{"compound": "CuAu-ordered InGaSb2", "space_group": "P-4m2", "method": "PBE+D3", "remark": "doubtful", "elastic tensor component C13 [GPa]": 33.71, "elastic tensor component C33 [GPa]": 67.31, "elastic tensor component C44 [GPa]": 30.89}